1. Sc3AlO (space group Pm-3m): r²SCAN+rVV10 theoretical bandgap energy 0.0 eV
2. CaAl2Si2-type BaMg2As2 (space group P-3m1): DD-r²SCANH with spin-orbit coupling theoretical bandgap energy 1.9 eV
3. NaYMgWO6 (space group Pc): DFT-r2SCAN theoretical bandgap energy 3.7 eV
4. Sm2Pt3Ge5 (space group Ibam): DFT-r2SCAN (remark: 4f levels left out) theoretical bandgap energy 0.0 eV
5. (NO2)8Tc(AsF6)7F6 (space group P1): DFT-HSE06 theoretical bandgap energy 2.2 eV
6. zinc blende BP: DFT-HSE06 theoretical bandgap energy 1.9 eV; vs expt.: band gap = 2.0 eV (zinc blende)
7. SmPd2Ga2 (space group I4/mmm): DFT-r2SCAN (remark: 4f levels left out) theoretical bandgap energy 0.0 eV
8. SbAsTe3 (space group C2/m): r²SCAN+rVV10 theoretical bandgap energy 0.6 eV
9. Lu2O2Se (space group P-3m1): r²SCANh theoretical bandgap energy 3.1 eV
10. PbO (space group Cmcm): DFT-HSE06 theoretical bandgap energy 2.1 eV; vs expt.: PbO (litharge (α, tetragonal), P4/nmm): band gap = 1.9 eV
11. BaLaZnRuO6 (space group P1): DFT-HSE06 theoretical bandgap energy 2.6 eV
12. SrNi2Ir3 (space group P6/mmm): DFT-r2SCAN theoretical bandgap energy 0.0 eV